Computed values

(10-11)-oriented C3 Hf4 N1 surface (R-3m), Hf-terminated, with C, Hf, C, Hf and C beneath by DFT-r2SCAN -> work function 4.32 eV
(100)-oriented O6 P1 Sr1 V1 surface (P2_1/c), O-terminated, with O and VP beneath by DFT-r2SCAN -> surface energy γ 0.64 J/m²
MgCd2ZnTe4 (I-4), Cd vacancy, site 2c at 0 0.5 0.25 by r2SCAN+rVV10 with HSE06 band edges (remark: further charges may be stable) -> 300 K emission peak width (FWHM) for capture of a CBM electron by the -1 charge state 0.32 eV
Ge1 N3 Y4 (P6_3/mmc) by DFT-r2SCAN -> first-neighbor distance r(Y–N) 2.37 Å, first-neighbor distance r(Y–Ge) 3.04 Å
(100)-oriented Ba2 Mo1 O6 Ta1 surface (Fm-3m), Ba2O2-terminated, with TaMoO4 beneath, from the bulk band edges by DFT-HSE06 -> VBM depth below vacuum 1.94 eV
Ca3CuIrO6 (C2/c), (010) surface, ending in Ca2O2 over Ca, from the bulk band edges by DFT-r2SCAN -> E_vac − E_CBM 2.79 eV
(100)-oriented α-V5As3 surface, V-terminated, with As beneath by DFT-r2SCAN -> isotropic surface stress f (tensile positive) 2.0 N/m
(100)-oriented Rh4 Sn3 Sr2 Y1 surface (P-4m2), SrRh2Sn2-terminated, with SrYRh2Sn beneath by DFT-r2SCAN -> work function 3.63 eV
Eu2 H2 O3 (P-3m1) by r2SCAN+rVV10 -> saturation magnetization 1.73 T, spin polarization of the density of states at the Fermi level 100 %
Ba2TaN3 (C2/c), (010) surface, ending in 2 Ba over 2 N, 2 Ba and 2 N, from the bulk band edges by DFT-HSE06 -> E_vac − E_CBM -0.31 eV
calcium selenogallate (CaGa2Se4) (Fddd), Ca_{Ga} center, site 32h at 0.08 0.3 0.25 by r2SCAN with HSE06 band edges (remark: further charges may be stable) -> unpaired electron count at charge 0 1, unpaired electron count at charge -1 0.00
Zn0.5Mg1.5PN3 (Cmc2_1), random alloy by DFT-HSE06 -> calculated band gap with SOC 4.77 eV, calculated minimum of Ec(k) − Ev(k) over the k-points evaluated 5.72 eV, calculated band gap bowing parameter 0.51 eV
Al2 Bi1 Se4 (P4/nnc), Cl_{Se} center by r2SCAN+rVV10 with HSE06 band edges -> unpaired electron count at charge +1 0.00, unpaired electron count at charge 0 1, unpaired electron count at charge -1 0.00
Bi2 O4 Sr1 (C2/m), O_{i} center by r2SCAN+rVV10 with HSE06 band edges -> unpaired electron count at charge +2 0.00, unpaired electron count at charge 0 0.00, unpaired electron count at charge -1 1, unpaired electron count at charge -2 0.00
La1 O9 Ta3 (Pnma), V_{O} center, site 8d at 0.03 0.03 0.16 by r2SCAN with HSE06 band edges -> ε(0/2+) − Ev 3.62 eV, Ec − ε(0/2+) 0.68 eV
cinnabar (mercuric sulfide), N_{S} center by r2SCAN+rVV10 with HSE06 band edges -> 300 K emission peak width (FWHM) for capture of a CBM electron by the 0 charge state 0.43 eV